DFT results

Within r²SCANh, Rb2HgGeO4 (I-4, tetragonal) is found to have a net moment of 0.00 μB per atom.
Within r²SCAN+rVV10, TlBiCdTe3 (P-3m1, trigonal) is found to have a net moment of 0.00 μB per atom.
Within r2SCAN, LiMg6MnO8 (P4/mmm, tetragonal) (remark: the magnetic order is undecided) is found to have a net moment of 0.25 μB per atom.
TlAlSBr2 (P21) was studied in r²SCAN+rVV10, where its net moment equals 0.00 μB per atom.
Within r2SCAN, MnPdAu (I4mm) is found to have a net moment of 0.00 μB per atom.
LiLu3O5 (P-3, trigonal) was studied in HSE06, where its net moment equals 0.00 μB per atom.
RbTaOF4 (C2, monoclinic) was studied in r²SCAN+rVV10, where its net moment equals 0.00 μB per atom.
Within HSE06, Li4SiO4 (Cmcm) is found to have a net moment of 0.00 μB per atom.
Within r²SCAN+U, MgAlCrO4 (P-4m2, tetragonal) is found to have a net moment of 0.00 μB per atom.
Within r²SCAN+U, Sr2TiReO6 (Fm-3m, cubic) is found to have a net moment of 0.00 μB per atom.
Within r2SCAN, Hf2Ti2Ag3 (I4/mmm, tetragonal) is found to have a net moment of 0.00 μB per atom.
Within r2SCAN, LaEu2NbO6 (P21/c, monoclinic) is found to have a net moment of 0.00 μB per atom.
Li2CePt2As2 (R-3m, rhombohedral) was studied in r2SCAN, where its net moment equals 0.12 μB per atom.
Within r2SCAN, Li2Ge2Se5 (C2, monoclinic) is found to have a net moment of 0.00 μB per atom.
CsYBeSe3 (Cmcm) was studied in HSE06, where its net moment equals 0.00 μB per atom.
Within r²SCAN+rVV10, Nd(OH)3·H2O (Pnma) (remark: 4f moments left out) is found to have a net moment of 0.00 μB per atom.
Within r2SCAN, Co3Al4 (R-3m) (remark: the magnetic order is undecided) is found to have a net moment of 0.00 μB per atom.
Rb2MnCl5 (Cmc21, orthorhombic) was studied in r²SCAN+U+rVV10, where its net moment equals 0.50 μB per atom.
Within r2SCAN, LiMnTe2 (P-3m1, trigonal) is found to have a net moment of 1.00 μB per atom.
MnPdF6 (R-3, rhombohedral) was studied in r²SCAN+U, where its net moment equals 0.00 μB per atom.
LiAl(CO3)2 (P-31c, trigonal) was studied in r2SCAN, where its net moment equals 0.00 μB per atom.
CoTi3S6 (P-31c, trigonal) was studied in r2SCAN (remark: the magnetic order is undecided), where its net moment equals 0.00 μB per atom. In the lab, CoTi3S6 (phase not stated) shows a saturation moment per atom of 0.05 μB (saturation moment, per intercalated metal atom).
chalcopyrite TlCuS2 (I-42d) was studied in r2SCAN, where its net moment equals 0.00 μB per atom.
Within r²SCAN+D4, C5H10N2Cl2 (Pbcn, orthorhombic) is found to have a net moment of 0.00 μB per atom.